We ran DFT (r2SCAN) on Sb-121 Mossbauer data on Pd₅Ag₂Sb in I4/mmm and found that its antimony isomer shift referenced to InSb is 1.13 mm/s, its Sb quadrupole coupling constant is 2.01 mm/s, its electric field gradient V_zz at Sb is -4.59 ×10²¹ V/m² and its η_Q(Sb) is 0.00. When Sb-121 Mossbauer data on La₆SbP₄ in Cmcm is calculated with r2SCAN+rVV10, the antimony isomer shift referenced to InSb is 1.15 mm/s, the Sb quadrupole coupling constant is 3.74 mm/s, the electric field gradient V_zz at Sb is -8.52 ×10²¹ V/m² and the η_Q(Sb) is 0.66. When the 121Sb Mössbauer spectrum of SbAt3Br2Cl6 in P-1 is calculated with r2SCAN+rVV10, the antimony isomer shift referenced to InSb is 4.12 mm/s, the Sb quadrupole coupling constant is -4.33 mm/s, the electric field gradient V_zz at Sb is 9.87 ×10²¹ V/m² and the η_Q(Sb) is 0.60. When the 121Sb Mössbauer spectrum of SbO(PO4) in P212121 is calculated with DFT (r2SCAN), the antimony isomer shift referenced to InSb is 9.32 mm/s, the Sb quadrupole coupling constant is -4.64 mm/s, the electric field gradient V_zz at Sb is 10.6 ×10²¹ V/m² and the η_Q(Sb) is 0.52. When Sb-121 Mossbauer data on Rb₂LiAlSb₂ in Ibam is calculated with r2SCAN+rVV10, the antimony isomer shift referenced to InSb is 1.08 mm/s, the Sb quadrupole coupling constant is 6.11 mm/s, the electric field gradient V_zz at Sb is -13.9 ×10²¹ V/m² and the η_Q(Sb) is 0.10. When Sb-121 Mossbauer data on Ti₄InC₂Sb in P6̄m2 is calculated with DFT (r2SCAN), the antimony isomer shift referenced to InSb is -0.19 mm/s, the Sb quadrupole coupling constant is 11.55 mm/s, the electric field gradient V_zz at Sb is -26.4 ×10²¹ V/m² and the η_Q(Sb) is 0.00. When the 121Sb Mössbauer spectrum of Ba8Au2Sb in Cm is calculated with DFT (r2SCAN), the antimony isomer shift referenced to InSb is 1.05 mm/s, the Sb quadrupole coupling constant is -2.27 mm/s, the electric field gradient V_zz at Sb is 5.19 ×10²¹ V/m² and the η_Q(Sb) is 0.04. When Sb-121 Mossbauer data on Li₄SnSb₂ in R3̄m is calculated with DFT (r2SCAN), the antimony isomer shift referenced to InSb is 0.64 mm/s, the Sb quadrupole coupling constant is -0.59 mm/s, the electric field gradient V_zz at Sb is 1.34 ×10²¹ V/m² and the η_Q(Sb) is 0.00.